First-principles data

Compound  Case  Method  Directionally averaged lattice thermal conductivity κ_L at 600 K from the r2SCAN phonon BTE [W m⁻¹ K⁻¹]  Lowest directional κ_L at 600 K (r2SCAN, phonon BTE) [W m⁻¹ K⁻¹]  Lattice thermal conductivity anisotropy ratio κ_max/κ_min at 600 K (BTE, r2SCAN)  Average phonon linewidth-to-frequency ratio at 600 K from the Boltzmann transport equation with r2SCAN [%]  Relative coherence contribution to the lattice thermal conductivity at 600 K (BTE, r2SCAN) [%]
zincblende AlAs  temperature: 600  Boltzmann equation in r2SCAN  40.67  40.67  1.00  0.70  0.00